{"compound": "BaBi2O4", "space_group": "C2/m, No. 12", "method": "G₀W₀@r2SCAN (with r2SCAN's spin-orbit coupling added)", "calculated direct QP gap (G₀W₀+SOC) [eV]": 4.05, "calculated energy of the minimum direct gap above Eg in G₀W₀ with SO coupling [eV]": 0.03}
{"compound": "Pr2FeRuSi2", "space_group": "P-4m2, No. 115", "method": "r2SCAN meta-GGA", "E_f [eV/atom]": -0.61}
{"compound": "antiperovskite Mn3ZnN", "space_group": "Pm-3m, No. 221", "system": "(100) face", "method": "RPBE", "remark": "on the MnZn side of (100), next to Mn", "RPBE dissociative adsorption energy of H2 (adjacent fragments) [eV]": 0.01}
{"compound": "SrIn2As2", "space_group": "P63/mmc, No. 194", "method": "HSE06 hybrid DFT", "calculated smallest direct gap [eV]": 0.17, "calculated band gap including spin-orbit coupling [eV]": 0.15}